Crystal; Case; Theory; ΔE_mix vs. isostructural 2D Sb2Se3 and 2D Sb2Te3 [meV/atom]
Sb4Te5Se; 2D sheet; PBE+D3; -4.931